First-principles data

Ba3SrCu4O8 (Cm), +1% biaxial strain in the (010) plane by DFT (PBEsol) -> theoretical band gap 0.00 eV